At the PBEsol on HSE06 geometries level, Os on Mg's site in MgO [Fm-3m] (charge -1, spin 1/2, about D4h symmetry, nucleus: Mg with 6 O at 2.08 to 2.13 Å, 2.94 Å from the atom with the most spin, mean of 4 alike) (remark: the isotropic part lacks core polarization) shows an isotropic ²⁵Mg hyperfine coupling a of -1.80 MHz and an axial ²⁵Mg hyperfine coupling b (A∥ = a + 2b) of -0.10 MHz.